First-principles data

We ran r²SCAN on the (0001) Zr3Pb2C2 surface (space group P-3m1, No. 164) and found that its workfunction is 4.86 eV.
We ran r2SCAN+rVV10 on the (0001) surface of Nb8Sn3C6 (space group P-6m2) and found that its workfunction is 5.17 eV.
When the (201) surface of Sc2CoRhGe2 (space group P21/m) is calculated with r²SCAN, the workfunction is 3.93 eV.
We ran r²SCAN on the (01-15) Zr2Cu2As3 surface (space group R-3m, No. 166) and found that its workfunction is 4.20 eV.
When the (100) Zr4TiAgIn2 surface (space group I4/mcm, No. 140) is calculated with r²SCAN, the workfunction is 3.43 eV.
We ran r²SCAN on the (110) Nb2Fe2CoSi surface (space group Cmcm, No. 63) and found that its workfunction is 4.59 eV.
We ran r²SCAN on the (10-2) Ti3NbGaGe7 surface (space group C2, No. 5) and found that its workfunction is 4.31 eV.
When the (12-31) surface of V2W (space group P-3m1) is calculated with r²SCAN, the workfunction is 4.09 eV.
We ran r²SCAN on the (101) fct FePt surface and found that its workfunction is 4.74 eV.
We ran LDA on the (110) ZrIrZn surface (space group Cmcm, No. 63) and found that its workfunction is 3.76 eV.
We ran GGA-PBEsol on the (0001) CuCdZnTe3 surface (space group P-3m1, No. 164) and found that its workfunction is 5.78 eV.
When the (100) La4Ge3 surface (space group I-43d, No. 220) is calculated with r2SCAN+rVV10, the workfunction is 2.10 eV.
We ran r²SCAN on the (010) TaW2Co2NiB3 surface (space group P21/c, No. 14) (without spin polarization) and found that its workfunction is 4.61 eV.
When the (10-11) Sc2VRe3 surface (space group R-3m, No. 166) is calculated with r²SCAN, the workfunction is 2.98 eV.
When the (211) Ac3TlO surface (space group Pm-3m, No. 221) is calculated with r2SCAN+rVV10, the workfunction is 2.82 eV.
We ran r²SCAN on the (14-50) surface of Y6Pt7Cu (space group R-3) and found that its workfunction is 3.47 eV.
We ran r2SCAN+rVV10 on the (001) surface of SnSbTe3 (space group P21/m) and found that its workfunction is 4.98 eV.
When the (111) Zr5Ge2 surface (space group C2/c, No. 15) is calculated with r²SCAN, the workfunction is 3.06 eV.
When the (111) TiW2Au surface (space group P42/mmc, No. 131) is calculated with r²SCAN, the workfunction is 4.23 eV.
When the (104) Sc3Cu5 surface (space group P4/mmm, No. 123) is calculated with GGA-PBEsol, the workfunction is 3.78 eV.
We ran r2SCAN+rVV10 on the (30-31) Cu3Ga surface (space group P63/mmc, No. 194) and found that its workfunction is 4.76 eV.
We ran r²SCAN on the (311) cubic Laves phase LaAl2 surface and found that its workfunction is 3.22 eV.
We ran GGA-PBEsol on the (130) surface of Y2AcS4 (space group Cmcm) and found that its workfunction is 2.61 eV.
When the (110) surface of PdCd (space group P4/mmm) is calculated with r²SCAN, the workfunction is 4.19 eV.
We ran r²SCAN on the (411) VPt8 surface (space group I4/mmm, No. 139) and found that its workfunction is 5.37 eV.
When the (100) HfVSi2 surface (space group Pbam, No. 55) is calculated with r²SCAN, the workfunction is 3.94 eV.
We ran r²SCAN on the (121) surface of TiNb2Co2NiSi3 (space group Pnma) (no spin) and found that its workfunction is 4.48 eV.
When the (100) Nd11Ni4In9 surface (space group Cmmm, No. 65) (without spin polarization) is calculated with r²SCAN, the workfunction is 3.59 eV.
We ran r²SCAN on the (0001) Ra3Pd2 surface (space group P63/mmc, No. 194) and found that its workfunction is 2.17 eV.
When the (0001) CsZr4N5 surface (space group R-3m, No. 166) is calculated with r2SCAN+rVV10, the workfunction is 2.27 eV.
When the (130) HfZr2Ge surface (space group P42/n, No. 86) is calculated with GGA-PBEsol, the workfunction is 3.71 eV.
We ran r²SCAN on the (10-10) Sc6FePd2 surface (space group P-62m, No. 189) and found that its workfunction is 3.19 eV.